PBEsol on r²SCAN geometries predicts that one impact of a neutral 50 eV Ar atom on (2×1)-reconstructed silicon (100) surface with one bromine atom bonded to each dimer atom (incident at 30° from the normal, on a line that passes 1.79 Å from Br 2.1 Å above the top and 1.40 Å from Si at the top, slab at 0 K) (remark: not checked against measurements; one trajectory, not a mean) has a lasting energy change (of the relaxed slab and whatever left it, at rest, over the untouched slab and the free projectile) of 3.72 eV.